HSE06 gives GaAl2V3O12 (C2) a formation energy of -2.56 eV/atom.